First-principles data

CuAu-I-type MnPt by r2SCAN meta-GGA → absorption of a small sphere in water (400 to 700 nm) 8.5 μm²/μm³, absorption of a small sphere in water (700 to 1350 nm) 1.4 μm²/μm³
Cs1 F3 K1 (space group No. 11) by r2SCAN meta-GGA → electron mass (at 28° from [10−1]) 20 m_e
Na1 S6 Ta1 (space group No. 9) by r2SCAN meta-GGA → distance to the next valence band 0.05 eV
monoclinic BaIrO3 (space group C2/m) by HSE06 hybrid DFT → calculated least direct gap 0.53 eV; vs experiment: BaIrO3 (9R, C2/m): optical gap = 0.15 eV (single crystal, approximate, gap opening below the 180 K magnetic transition)
Mg1 Na1 O2 Rb1 (space group No. 15) by r2SCAN meta-GGA → electron density of states mass 0.37 m_e, effective density of conduction states at 300 K 5.6e+18 per cm³, distance to the next conduction band 2.14 eV, hole mass 6.1 m_e, hole density of states mass 9.7 m_e, effective density of valence states at 300 K 7.6e+20 per cm³
Ga1 Zn15 (space group No. 187) by r2SCAN meta-GGA → absorption of a small sphere in water (400 to 700 nm) 4.5 μm²/μm³, absorption of a small sphere in water (700 to 1350 nm) 3.3 μm²/μm³
C9H20ClO3PV (space group No. 2) by HSE06 hybrid DFT → calculated band gap 4.53 eV
Ag1 Li2 Sb1 Se4 (space group No. 82) by r2SCAN+rVV10 shifted to the HSE06 gap → calculated onset above band gap 0.03 eV, onset of direct absorption at 10 per μm 2.17 eV, direct absorption at 589 nm 7.2 per μm, efficiency of an ideal solar cell 0.5 μm thick by direct absorption 26.1 %
K2 O4 Ru1 (space group No. 62) by r2SCAN meta-GGA → gap slope with pressure -11.5 meV/GPa, calculated gap slope with log volume 0.28 eV, calculated least direct gap slope with log volume 0.22 eV, log moment slope with log volume 0.05, hydrostatic bulk modulus 24.5 GPa
N2 Ni1 Sc2 (space group No. 139) by r2SCAN meta-GGA → shear modulus 117 GPa, Young's modulus 291 GPa, Poisson ratio 0.24, density 5.01 g/cm³, hydrostatic bulk modulus 188 GPa, universal anisotropy index 0.31
Ge2 Sn1 Te3 Y6 (space group No. 12) by r2SCAN+rVV10 → mean Bader basin volume (Y) 16.8 Å³, mean Bader basin volume (Sn) 40.9 Å³, mean Bader basin volume (Ge) 36.4 Å³, mean Bader basin volume (Te) 41.4 Å³
Ag2 Ca1 Sb2 Sr1 (space group No. 164) by r2SCAN+rVV10 shifted to the HSE06 gap → calculated onset above band gap 0.79 eV, onset of direct absorption at 10 per μm 1.93 eV, direct absorption at 589 nm 15 per μm, efficiency of an ideal solar cell 0.5 μm thick by direct absorption 2.8 %
Mg1 Pd1 Zn1 (space group No. 74) by r2SCAN meta-GGA → shear modulus 47.8 GPa, Young's modulus 125 GPa, Poisson ratio 0.31, density 6.74 g/cm³, hydrostatic bulk modulus 106 GPa, universal anisotropy index 0.45
Nb6MnGa2 (space group P-62m) by r2SCAN meta-GGA → states at the Fermi level 0.73 per eV per atom
Cl3 Eu5 O10 Se2 (space group No. 12) by HSE06 hybrid DFT → calculated band gap 2.23 eV
Ca2 F8 Zn1 (space group No. 2) by r2SCAN meta-GGA → elastic constant (C24) 6.3 GPa, elastic constant (C25) -0.3 GPa, elastic constant (C26) -9.8 GPa, elastic constant (C34) -8.8 GPa, elastic constant (C35) -9.2 GPa, elastic constant (C36) -4.4 GPa